Calculated properties

According to DFT (LDA), a cubic boron arsenide(110) slab (15.2 Å thick) has an electron affinity (EA) of 5.11 eV.